DFT results

With DFT (r2SCAN), we obtain for Ge5C (space group I-4m2, tetragonal) a volume of 18.9 Å³ per atom. With PET-OMat-S (machine-learned potential), we obtain for In4SbBi3 (space group Pmma) a volume of 30.9 Å³ per atom. With revPBE, we obtain for HfSn3O8 (space group P-42m, tetragonal) (at p = 6 GPa) a volume of 11.7 Å³ per atom. Calculations on CoAg (space group P-6m2, hexagonal) (in the ferromagnetic phase) with SCAN yield a volume of 14.3 Å³ per atom. Calculations on HfZrTi2N4 (space group Cmme) with MACE-MPA-0 (machine-learned potential) yield a volume of 10.9 Å³ per atom. With DFT-LDA, we obtain for GeSiN2O (space group P1, triclinic) (ordered P1 structure with 52% unlike-atom pairs) a volume of 12.4 Å³ per atom. With DFT (PBE), we obtain for Pb3ZrTi2O9 (space group Cmm2, orthorhombic) a volume of 14.3 Å³ per atom. Calculations on NiAl2 (space group P-3m1) (-2.4% uniaxial strain along [0001]) with PET-MAD-S 1.6 (machine-learned potential) yield a volume of 13.3 Å³ per atom. With DFT-LDA, we obtain for CuSbPCl (space group P3m1) (-1.5% biaxial strain in the (0001) plane) a volume of 19.6 Å³ per atom. With DFT (PBE), we obtain for TiWC (space group P3m1, trigonal) a volume of 12.6 Å³ per atom. With DFT (r2SCAN), we obtain for InAl2PAs2 (space group I-4m2) (at 0.5 GPa) a volume of 23.6 Å³ per atom. Calculations on Sc5InN6 (space group Cmmm) (-1% biaxial strain in the (001) plane) with DFT (PBEsol) yield a volume of 11.2 Å³ per atom.